First-principles data

Crystal	Case	Functional	Remark	Bader charge on the attacked W atom [e]	Bader charge on the leaving O atom [e]	AIM charge on the oxygen atom from the reactant molecule [e]	Bader charge of the transferred hydrogen [e]
glassy WO3	reaction W-O + H2O → W-OH + H-O of one molecule with one W-O bond, at one 1.69 Å bond picked as typical, with the attacked W bonded to 5 O, and the leaving O to 1 W, at the transition state	r²SCAN+rVV10	a learned potential made the glass; its cells are open ones, with large voids; the attacked bond doesn't fully break	3.07	-0.97	-1.26	0.64